First-principles data

Task: estimate the WC result for the Fe-Ga compound FeGa (space group Pm3̄m, no. 221).
Answer: net spin moment 0.3 μB per atom

Q: What does SCAN0 give for the Cs-Mg-Bi compound CsMg₄Bi₃ (space group P4/mmm, no. 123)?
A: The calculated energy gap is 1.8 eV.

Task: estimate the HSE06 result for barium rhodium oxide (BaRhO₂) (space group Cmcm, no. 63) (remark: doubtful: it includes the strain energy of another functional's geometry).
Answer: E_f -1.8 eV/atom

Q: What does r²SCAN+D3(BJ)-ATM give for Cs₅CuO₂Te (space group P4/mmm, no. 123) (P = 0.5 GPa) (remark: doubtful)?
A: The static dielectric constant κ is 10.

Q: What does PBEsol+DMFT give for zirconium nickel phosphide (ZrNi₂P₂) (space group P3̄m1, no. 164)?
A: The long-time d-shell moment in the paramagnet (maximum over sites) is 0.084 Bohr magnetons, the largest instantaneous d-shell moment m_inst is 1.003 Bohr magnetons and the quasi-particle mass in units of the bare band mass is 1.212.

Task: estimate the r2SCAN result for zircon-type BiVO₄.
Answer: mean electronic dielectric constant ε_∞ 5.332, n_∞ (orientational average) 2.309 and optical birefringence (extraordinary minus ordinary) 0.320
Measurements on BiVO4 (phase not stated) find a refractive index of 2.45 (single crystal, at 670 nm, mean refractive index).

Task: estimate the r²SCAN+D3(BJ) result for Y₂CBr₂ (space group R3̄m, no. 166).
Answer: average volume per atom 24 Å³/atom

Task: estimate the r2SCAN result for the Ta-Ti-W compound TaTiW₂ (space group P2/m, no. 10).
Answer: average distance from the Ti site to its 8 nearest neighbors 2.772 Å

Task: estimate the GAM result for Li2TlPBr6 (space group R-3) (remark: without LO-TO splitting).
Answer: highest-frequency Γ mode without LO–TO splitting 286 cm-1

Task: estimate the r2SCAN result for K₃H₂F (space group I4/mmm, no. 139).
Answer: mean electronic dielectric constant ε_∞ 2.352, n_∞ (orientational average) 1.534 and optical birefringence (extraordinary minus ordinary) -0.008

Q: What does HSE06 give for In₅NAs₄ (space group Imm2, no. 44)?
A: The E_f is -0.2 eV/atom.

Q: What does PBEsol give for Al₄SbP₃ (space group P2₁, no. 4)?
A: The average volume per atom is 20 Å³/atom.

Task: estimate the PBEsol result for the Ti-W compound Ti₂W₃ (space group R3̄m, no. 166) ((0001)-plane biaxial strain: +3%).
Answer: average volume per atom 16 Å³/atom

Task: estimate the SCAN+rVV10 result for rubidium potassium magnesium hydride (RbKMgH₄) (space group I4mm, no. 107).
Answer: E_f -0.4 eV/atom

Q: What does rVV10 give for cadmium aluminum selenide (Cd₂Al₂Se₅) (space group P3̄m1, no. 164)?
A: The C44 is 12.50 GPa and the Voigt-Reuss-Hill Poisson ratio ν_VRH is 0.312.

Q: What does PBEsol give for strontium cadmium oxide (Sr₂CdO₃) (space group Imm2, no. 44)?
A: The longest Cd–X distance (X = first-shell neighbor) is 2.522 Å.